{"formula": "the gas-phase reaction SiH3(OH) → SiH2 + H2O", "xc": "r2SCAN-D4//PBE0-D3(BJ)", "remark": "not checked against measurements; the saddle lies below the separated products", "ΔH‡ (298 K), one step [kJ/mol]": 313.6}
{"formula": "the gas-phase reaction cyclo[CH2CH2CH2CH2CH2] → cyclo[CH2CH2CH2CHCH] + H2", "xc": "rev-vdW-DF2//PBE0-D3(BJ)", "remark": "the same calculation in ωB97M-V missed its lab check on main-group barriers", "enthalpy of activation at 298 K for a single step [kJ/mol]": 438.8}